When trigonal CuScS2 (P3m1) is calculated with r²SCAN+rVV10, the formation energy from the elements is -1.51 eV atom⁻¹.
When kagome metal CsTi3Bi5 is calculated with DFT-PBE, the formation energy from the elements is -0.32 eV atom⁻¹.
We ran DFT-r2SCAN on hexagonal barium magnesium orthosilicate (P63) and found that its formation energy from the elements is -3.16 eV atom⁻¹.
When calcite-type gallium orthoborate is calculated with DFT-r2SCAN, the formation energy from the elements is -2.34 eV atom⁻¹.
When CuSi2P3 (Imm2) is calculated with r²SCAN+rVV10, the formation energy from the elements is -0.27 eV atom⁻¹.
We ran r²SCAN+rVV10 on orthorhombic Ag2PdO2 (Immm) and found that its formation energy from the elements is -0.34 eV atom⁻¹.
We ran DFT-PBE on RbAu2Ge2 (Cmcm) and found that its formation energy from the elements is -0.18 eV atom⁻¹.
We ran DFT-PBEsol on triclinic NaBaScGe2O7 (P-1) and found that its formation energy from the elements is -2.42 eV atom⁻¹.
When orthorhombic BaSi2P2ON6 (Pmn21) is calculated with DFT-r2SCAN, the formation energy from the elements is -1.35 eV atom⁻¹.
When Ni3Al2Si (P212121) is calculated with DFT-r2SCAN, the formation energy from the elements is -0.61 eV atom⁻¹.
When VW2B4 (P42/mmc) is calculated with DFT-r2SCAN, the formation energy from the elements is -0.52 eV atom⁻¹.
When half-Heusler TiPtSb is calculated with r²SCAN+rVV10, the formation energy from the elements is -0.72 eV atom⁻¹.